First-principles data

compound  space group  case  theory  remark  isotropic ⁹¹Zr hyperfine coupling a [MHz]
monoclinic zirconium dioxide  P21/c  Al_Zr-V_O associate, charge 0, spin 1/2, on the O site with 3 Zr at a mean 2.09 Å, about C1 symmetry, nucleus: Zr with 6 O at 2.04 to 2.26 Å, with the most spin  PBEsol on HSE06 geometries  hardly checked against measurements for such a metal; much of the isotropic part may be the PAW potential's error; the isotropic part is numerically unsure by about 3 MHz; the orbital term is left out, and may be large; the isotropic part lacks core polarization  -97.6
HZO  Pc  W_Hf-V_O associate, polar orthorhombic phase, Hf and Zr in alternate (001) planes, charge 0, spin 1, on the O site with 2 Hf and 2 Zr at a mean 2.19 Å, about C1 symmetry, nucleus: Zr with 6 O at 2.07 to 2.21 Å, 3.33 Å from the atom with the most spin  r2SCAN on HSE06 geometries  hardly checked against measurements for such a metal; the isotropic part is numerically unsure by about 3 MHz; the isotropic part lacks core polarization; in a test radical the isotropic part was over 25% off the all-electron value  13.0
2H-aluminum nitride  -  Mg_Al-Zr_Al associate, charge -1, spin 1/2, about Cs symmetry, nucleus: Zr with 5 N at 1.99 to 2.73 Å, part of the defect and with the most spin  HSE06 hybrid DFT  hardly checked against measurements for such a metal; much of the isotropic part may be the PAW potential's error; the isotropic part is numerically unsure by about 3 MHz; the orbital term is left out, and may be large; the isotropic part lacks core polarization  92.1